Simulation summary

- Ga4Sb3N (space group P-43m): r2SCAN+SOC (remark: doubtful) electronic density of states near the Fermi level (within about 0.2 eV) 0.338 states/eV per atom